Computed values

aluminum chromium nitride AlCr<sub>2</sub>N<sub>3</sub> (P-3m1, trigonal)
functional: r2SCAN+rVV10
calculated smallest valence-to-conduction band separation at the same k-point: 1.64 eV

indium aluminum phosphide In<sub>2</sub>AlP<sub>3</sub> (Imm2, orthorhombic), start: r²SCAN, carriers: holes
functional: G0W0@r2SCAN, with spin-orbit coupling where it matters, at 300 K
m*<sub>DOS</sub> (holes, G0W0): 0.62 m₀

Hf<sub>9</sub>N<sub>4</sub>S<sub>8</sub> (P-3m1, trigonal)
functional: OFR2
formation energy: -1.7 eV per atom

cristobalite-like GeSe2 (I-42d)
functional: r2SCAN+rVV10
density: 4.73 g/cm3
E<sub>hull</sub> (compound itself excluded from the hull): -34 meV per atom
E<sub>coh</sub>: 3.46 eV per atom
expt.: GeSe2 (layered, α-GeS2 type, P21/c): density = 4.39 g/cm³; GeSe2 (phase not stated): cohesive energy = 3.14 eV per atom (heats of formation)

lanthanum platinum germanide La<sub>2</sub>PtGe (P2<sub>1</sub>/m, monoclinic), (012) facet
functional: DFT (r2SCAN)
vacuum work function: 3.1 eV

strontium bismuth telluride Sr<sub>4</sub>Bi<sub>2</sub>Te (I-42d, tetragonal), neutral V<sub>Te</sub>
functional: r2SCAN+rVV10
net moment change per monovacancy (ΔM<sub>vac</sub>): 0.00 Bohr magnetons

iron aluminum silicide Fe<sub>2</sub>Al<sub>3</sub>Si (Fd-3m, cubic)
functional: DFT (r2SCAN)
compression modulus: 135 GPa

Rb2BaSiO4 (P213), (100) surface
functional: DFT (r2SCAN)
γ<sub>surf</sub>: 0.6 J/m^2

Co15Pt5Cu3Ga (P-3m1)
functional: DFT (r2SCAN)
remark: the magnetic order is undecided
magnetization M: 1.3 μB/atom

cesium lead tin oxide Cs<sub>8</sub>Pb<sub>7</sub>SnO<sub>12</sub> (P1, triclinic)
functional: DD-RSH-CAM
calculated E<sub>g</sub> (DD-RSH-CAM): 4.25 eV

potassium tin phosphide KSnP (R3m, rhombohedral)
functional: HSE06+D3
calculated smallest valence-to-conduction band separation at the same k-point: 2.10 eV
density: 3.75 g/cm3

Ni3Ga2GeSi3 (Cmce)
functional: DFT (r2SCAN)
density: 6.47 g/cm3
E<sub>hull</sub> (compound itself excluded from the hull): 79 meV per atom
E<sub>coh</sub>: 4.45 eV per atom
DOS at E<sub>F</sub>: 0.23 per eV per atom